First-principles data

With phonons alone in r2SCAN, at 300 K, we obtain for tetragonal LaBe₂N₂ (space group I4/mcm, #140) (spin-orbit: if heavy) a phonon-limited resistivity at 300 K of 41.88 μΩ cm and a mean free path of electrons at 300 K in r2SCAN, with any correction for spin-orbit coupling of 4.0 nm. With phonons alone in r2SCAN, at 300 K, we obtain for orthorhombic MgTi₃N₄ (space group Cmmm, #65) (spin-orbit: if heavy) a phonon-limited resistivity at 300 K of 29.43 μΩ cm and a mean free path of electrons at 300 K in r2SCAN, with any correction for spin-orbit coupling of 3.9 nm. Calculations on V3CrCoB4 (space group Cm) (spin-orbit: if heavy) with phonons alone in r2SCAN, at 300 K yield a phonon-limited resistivity at 300 K of 29.23 μΩ cm and a mean free path of electrons at 300 K in r2SCAN, with any correction for spin-orbit coupling of 5.6 nm. Calculations on PdPtBe4 (space group F222) (spin-orbit: if heavy) with the Boltzmann equation for a metal (on r2SCAN's electron-phonon coupling, with PBEsol's spin-orbit correction) yield a phonon-limited resistivity at 300 K of 16.12 μΩ cm, a phonon-limited resistivity at 300 K along the best direction in r2SCAN, with any correction for spin-orbit coupling of 13.02 μΩ cm, a ratio of the highest to the lowest resistivity by direction in r2SCAN, with any correction for spin-orbit coupling of 2.03, a mean free path of electrons at 300 K in r2SCAN, with any correction for spin-orbit coupling of 12.9 nm, a Drude lifetime of the electrons at 300 K in r2SCAN, with any correction for spin-orbit coupling of 15.9 fs and a resistivity at 300 K of a square wire 8 nm wide in r2SCAN, with any correction for spin-orbit coupling of 26.4 μΩ cm.